DFT results

Zn2Ru2P in #127, 99Ru Mössbauer spectroscopy by DFT-r2SCAN => isomer shift against Ru metal (Ru) -0.47 mm/s, quadrupole coupling (Ru) -0.29 mm/s, field gradient Vzz (Ru) -3.75 ×10²¹ V/m², field gradient's asymmetry (Ru) 0.30
RuY2GeSi in #12, 99Ru Mössbauer spectroscopy by DFT-r2SCAN => isomer shift against Ru metal (Ru) -0.31 mm/s, quadrupole coupling (Ru) 0.28 mm/s, field gradient Vzz (Ru) 3.61 ×10²¹ V/m², field gradient's asymmetry (Ru) 0.82
Ru3CaO12 in #161, 99Ru Mössbauer spectroscopy by DFT-r2SCAN => isomer shift against Ru metal (Ru) 0.85 mm/s, quadrupole coupling (Ru) 0.63 mm/s, field gradient Vzz (Ru) 8.14 ×10²¹ V/m², field gradient's asymmetry (Ru) 0.60
K3Ca2RuO6 in C2/m, 99Ru Mössbauer spectrum by DFT-r2SCAN => isomer shift against Ru metal (Ru) -0.04 mm/s, quadrupole coupling (Ru) 0.05 mm/s, field gradient Vzz (Ru) 0.62 ×10²¹ V/m², field gradient's asymmetry (Ru) 0.05
PtRuP in #62, 99Ru Mössbauer spectroscopy by DFT-r2SCAN => isomer shift against Ru metal (Ru) -0.58 mm/s, quadrupole coupling (Ru) -0.23 mm/s, field gradient Vzz (Ru) -3.01 ×10²¹ V/m², field gradient's asymmetry (Ru) 0.40
Ir4RuTi5 in #123, 99Ru Mössbauer spectroscopy by DFT-r2SCAN => isomer shift against Ru metal (Ru) -0.04 mm/s, quadrupole coupling (Ru) -0.23 mm/s, field gradient Vzz (Ru) -3.02 ×10²¹ V/m², field gradient's asymmetry (Ru) 0.00
Ru2NbY in #225, 99Ru Mössbauer spectroscopy by DFT-r2SCAN => isomer shift against Ru metal (Ru) -0.09 mm/s, quadrupole coupling (Ru) 0.00 mm/s
Pd2RuF8 in C2/m, 99Ru Mössbauer spectrum by DFT-r2SCAN => isomer shift against Ru metal (Ru) -0.35 mm/s, quadrupole coupling (Ru) 1.35 mm/s, field gradient Vzz (Ru) 17.5 ×10²¹ V/m², field gradient's asymmetry (Ru) 0.13
BaCaLa2Ru in P4/mmm, 99Ru Mössbauer spectrum by DFT-r2SCAN => isomer shift against Ru metal (Ru) -0.07 mm/s, quadrupole coupling (Ru) -0.96 mm/s, field gradient Vzz (Ru) -12.4 ×10²¹ V/m², field gradient's asymmetry (Ru) 0.00
RuCoCaO6 in #149, 99Ru Mössbauer spectroscopy by DFT-r2SCAN => isomer shift against Ru metal (Ru) 0.43 mm/s, quadrupole coupling (Ru) -0.46 mm/s, field gradient Vzz (Ru) -5.89 ×10²¹ V/m², field gradient's asymmetry (Ru) 0.03
RuTiF6 in #148, 99Ru Mössbauer spectroscopy by DFT-r2SCAN => isomer shift against Ru metal (Ru) -1.12 mm/s, quadrupole coupling (Ru) 0.10 mm/s, field gradient Vzz (Ru) 1.26 ×10²¹ V/m², field gradient's asymmetry (Ru) 0.00
RuBaF6 in #2, 99Ru Mössbauer spectroscopy by DFT-r2SCAN => isomer shift against Ru metal (Ru) -0.32 mm/s, quadrupole coupling (Ru) 1.80 mm/s, field gradient Vzz (Ru) 23.3 ×10²¹ V/m², field gradient's asymmetry (Ru) 0.26
RuSi in #62, 99Ru Mössbauer spectroscopy by DFT-r2SCAN => isomer shift against Ru metal (Ru) -0.33 mm/s, quadrupole coupling (Ru) 0.46 mm/s, field gradient Vzz (Ru) 5.91 ×10²¹ V/m², field gradient's asymmetry (Ru) 0.62
RuMoVNb in #99, 99Ru Mössbauer spectroscopy by DFT-r2SCAN => isomer shift against Ru metal (Ru) 0.01 mm/s, quadrupole coupling (Ru) -0.35 mm/s, field gradient Vzz (Ru) -4.54 ×10²¹ V/m², field gradient's asymmetry (Ru) 0.00
SnRu2Y2 in #15, 99Ru Mössbauer spectroscopy by DFT-r2SCAN => isomer shift against Ru metal (Ru) 0.03 mm/s, quadrupole coupling (Ru) 0.09 mm/s, field gradient Vzz (Ru) 1.16 ×10²¹ V/m², field gradient's asymmetry (Ru) 0.95
ScCoRuSi2 in I-4m2, 99Ru Mössbauer spectrum by DFT-r2SCAN => isomer shift against Ru metal (Ru) -0.17 mm/s, quadrupole coupling (Ru) 0.22 mm/s, field gradient Vzz (Ru) 2.90 ×10²¹ V/m², field gradient's asymmetry (Ru) 0.00